PBEsol run on Ba3ZrTi2S9 (space group P4mm) finished: density of states N(E) averaged over approximately E_F ± 0.4 eV = 0.164 states/eV per atom
LDA run on CoNi2Si6 (space group I4/mmm) finished: density of states N(E) averaged over approximately E_F ± 0.4 eV = 0.160 states/eV per atom
rev-vdW-DF2 run on W2Nb2Se3Te5 (space group P3m1) (remark: doubtful) finished: density of states N(E) averaged over approximately E_F ± 0.4 eV = 0.472 states/eV per atom
BLYP run on Au2CuIn3Sn6 (space group P3m1), +1.6% biaxial strain in the (0001) plane, other dimensions held finished: density of states N(E) averaged over approximately E_F ± 0.4 eV = 0.458 states/eV per atom
PBEsol run on TiTaNb2Ni8 (space group R3m) finished: density of states N(E) averaged over approximately E_F ± 0.4 eV = 1.310 states/eV per atom
PBEsol run on Fe2MnNi3B6 (space group Amm2) finished: density of states N(E) averaged over approximately E_F ± 0.4 eV = 0.471 states/eV per atom, spin polarization near the Fermi level = 2.47 %, largest single-site spin moment (m_max) = 0.777 Bohr magnetons
AM05 run on Au2In3Al (space group Cmmm) (remark: doubtful) finished: density of states N(E) averaged over approximately E_F ± 0.4 eV = 0.297 states/eV per atom
r2SCAN run on Nb4AlC3 MAX phase, uniaxial [1-100] strain of -1.5% finished: density of states N(E) averaged over approximately E_F ± 0.4 eV = 0.274 states/eV per atom